First-principles data

According to r2SCAN+rVV10, Ba2Ca3Mg2 in Cmmm has a formation enthalpy of -0.01 eV atom⁻¹.
According to r²SCAN, the (010) surface of Ag2MgGeS4 in Pc has an Ead (intact H2, r2SCAN) of -0.12 eV.